{"compound": "zinc-blende cadmium telluride", "space_group": "F-43m, no. 216", "system": "Y_Cd center, charge +1, atom: Cd with 4 Te at 2.82 to 2.89 Å, 4.7 Å from the defect", "method": "PBEsol ΔSCF on r2SCAN geometries", "remark": "such values missed their lab check, which had only other elements", "Cd 3d core-level binding energy shift from the defect-free crystal [eV]": 0.28}
{"compound": "ZB indium phosphide", "system": "S_P-Cd_In complex, charge 0, atom: Cd with 3 P at 2.52 Å and 1 S at 2.70 Å, part of the defect", "method": "HSE06 ΔSCF on r2SCAN geometries", "remark": "such values missed their lab check, which had only other elements; one k-point can split like atoms by about 0.3 eV", "Cd 3d binding energy minus that of cadmium substituting for indium in charge state -1 [eV]": 0.54}